{"compound": "clean Mo(110) against amorphous SiO2 bearing 4.1 F/nm²", "system": "initial uptake of MoOCl4 with no inhibitor, 10 Pa precursor partial pressure", "method": "transition-state theory on optB88-vdW//r²SCAN+rVV10 (no better than guessing on published processes)", "remark": "r2SCAN+rVV10 missed its lab check on sticking probabilities; first steps on ideal surfaces, not a film's selectivity; one patch of a glass that a learned potential made; the limits are for a further step that takes 1 s or no time; the slab has a lower form; this approach missed its lab check on selectivity; uptake on Mo(110) may be too high; uptake on fluorinated SiO2 is rough", "lower bound on log10[r(Mo(110))/r(fluorinated SiO2)] at 250 °C": 10.4, "lower bound on log10[r(Mo(110))/r(fluorinated SiO2)] at 400 °C": 9.1, "lower bound on log10[r(Mo(110))/r(fluorinated SiO2)] at 550 °C": 8.2, "upper limit of the uptake-rate contrast in decades, Mo(110) over fluorinated SiO2, at 250 °C": 13.0, "upper limit of the uptake-rate contrast in decades, Mo(110) over fluorinated SiO2, at 400 °C": 14.0, "upper limit of the uptake-rate contrast in decades, Mo(110) over fluorinated SiO2, at 550 °C": 14.7}